DFT results

triclinic CoLi2O8W2 (P-1) was studied in r2SCAN+U, where its mean Li on-site force constant equals 54 N/m, its mean Co on-site force constant equals 160 N/m, its mean W on-site force constant equals 800 N/m and its mean O on-site force constant equals 263 N/m.
Within r2SCAN, tetragonal ordered Mg0.8Cd0.2S (I-4m2) is found to have a largest ω_LO among the polar modes of 422 1/cm.
Within HSE06 with spin–orbit coupling, electrons in defect chalcopyrite CdIn2Te4 (I-4) is found to have a peak relaxation-time-normalized power factor at room temperature of 7.2 ×10¹⁰ W/(m K² s), a peak relaxation-time-normalized power factor at 600 K of 25 ×10¹⁰ W/(m K² s) and a peak relaxation-time-normalized power factor at 900 K of 47 ×10¹⁰ W/(m K² s).
Within r2SCAN, Pb3Zr2TiO9 (Cm) is found to have a minimum titanium–oxygen bond distance d_min of 1.83 Å, a minimum zirconium–oxygen bond distance d_min of 2.02 Å and a minimum lead–oxygen bond distance d_min of 2.39 Å.
MnPd3O8 (R-3m) was studied in r2SCAN, where its mass-specific isochoric heat capacity at 298 K equals 0.417 J/(g K).
Within r2SCAN with spin–orbit coupling, electrons in sulvanite-type Cu3TaSe4 (P-43m) is found to have a thermopower S with 1e+18 carriers/cm³ at 900 K of -741 uV/K, a thermopower S with 1e+19 carriers/cm³ at 900 K of -543 uV/K, a thermopower S with 1e+20 carriers/cm³ at 900 K of -345 uV/K and a thermopower S with 1e+21 carriers/cm³ at 900 K of -149 uV/K.
tetragonal Cu2MgSe4Si (I-42m) was studied in r2SCAN (remark: signs depend on the cell's orientation), where its second-harmonic generation coefficient d14 equals -16.4 pm/V.
U2RhC2 (I4/mmm) was studied in r2SCAN, where its maximum phonon wavenumber equals 598 1/cm, its phonon band center equals 240 1/cm, its equivalent Debye temperature for the first phonon frequency moment equals 461 K, its max. phononic bandgap width equals 172 1/cm, its vibrational zero-point energy equals 44.7 meV atom⁻¹ and its mass-specific isochoric heat capacity at 298 K equals 0.179 J/(g K).